Calculated properties

[DFT (r2SCAN)] orthorhombic Al4NaZn2 (Cmmm, no. 65): incompressibility = 63 GPa
[r2SCAN+U] orthorhombic copper tetraborate (CuB4O7) (Cmcm, no. 63): formation energy = -2.35 eV atom⁻¹
[r2SCAN+rVV10] orthorhombic Hf2N4Zr (Pnma, no. 62): calculated min. direct gap = 1.43 eV
[r2SCAN+rVV10] hexagonal indium monosulfide (InS) (P63/mmc, no. 194), temperature: 300, grain: 20: lattice contribution to the c-axis thermal conductivity at 300 K from Boltzmann transport theory at the r2SCAN level = 2.14 W/m·K
[DFT (r2SCAN)] rhombohedral FeMn3Si4 (R3, no. 146): calculated Eg = 0.00 eV
[DFT (PBEsol)] tetragonal Au3In4La (P4/mmm, no. 123): formation energy = -0.47 eV atom⁻¹
[r2SCAN+U] Ba2Mn(OH)6 (P21/c): calculated Eg = 3.00 eV
[G₀W₀@r2SCAN] hexagonal La2Ni2Te (P-6m2, no. 187): excited-electron lifetime at 2 eV from one-shot GW = 8.8 fs, electron IMFP at 2 eV (G0W0) = 0.6 nm, electron IMFP at 5 eV (G0W0) = 0.4 nm, inelastic lifetime τ of 2 eV holes in the G0W0 approximation = 3.0 fs, hot-hole inelastic mean free path λh at 2 eV from one-shot GW = 0.33 nm
[derived from AMSET without the carriers' screening of phonons (r2SCAN's bands fitted to HSE06's, with spin-orbit coupling), and from the phonons' Boltzmann equation (r2SCAN)] tetragonal AGGS (AgGaGeS4) (I-4, no. 82): peak p-type ZT at 600 K with the lattice thermal conductivity scaled from 300 K = 0.301
[r2SCAN+rVV10] monoclinic CsHgI3 (C2/m, no. 12): formation energy = -0.93 eV atom⁻¹
[r2SCAN's bands fitted to HSE06's (with spin-orbit coupling)] monoclinic AsCuO4Pb (P2/c, no. 13), temperature: 600, bands: hse06, carriers: electrons, doping: 19: SOC-included HSE06 gap of the input bands = 2.88 eV
[hybrid DFT (HSE06)] orthorhombic InN4PZn2 (Pmn21, no. 31): formation energy = -0.36 eV atom⁻¹